Simulation summary

According to r2SCAN+rVV10, a Co atom (in a molecule with no bond to the surface; bonded to 7 C) of intact adsorbed CoCp(CO)2 on hydroxylated α-Al2O3 (0001) facet with bridge-bonded OH at a surface concentration of 15.3/nm² (adsorption density 0.73 nm⁻²) has a minimum Co–C bond length of 1.71 angstrom, a largest bonded Co–C distance of 2.10 angstrom and a height along the surface normal, measured from the adsorbate-free slab's topmost heavy atom of 3.3 angstrom.